Computed values

| crystal | space group | theory | shortest interatomic distance [angstrom] |
|---|---|---|---|
| Al2 In3 P4 Sb1 | Cm, no. 8 | PBEsol | 2.371 |